Computed values

Q: What does HISS give for Z-phase TaCrN (space group P4/nmm)?
A: The volume is 10.8 Å³/atom.

Q: What does MACE-MPA-0 (machine-learned potential) give for ordered Si0.1Ge0.9 (space group R3m)?
A: The volume is 23.0 Å³/atom.

Q: What does rVV10 give for SnC2N2Te2 (space group P-1)?
A: The volume is 24.6 Å³/atom.

Task: estimate the MS0 result for Sr2La2O2Te3 (space group C2/m).
Answer: volume 30.0 Å³/atom

Q: What does WC give for ordered In0.5Ga0.5N (space group P3m1) (P = 6 GPa)?
A: The volume is 13.0 Å³/atom.

Q: What does r2SCAN+D3(BJ)-ATM+SOC give for Cu2SnCl6 (space group R3) (-1.5% biaxial strain in the (0001) plane)?
A: The volume is 22.6 Å³/atom.

Task: estimate the PET-OMat-S (machine-learned potential) result for Ti4WCo3 (space group P4/mmm).
Answer: volume 13.9 Å³/atom

Task: estimate the r2SCAN+rVV10 result for PbBrI (space group P21/m) (-1% biaxial strain in the (100) plane).
Answer: volume 39.2 Å³/atom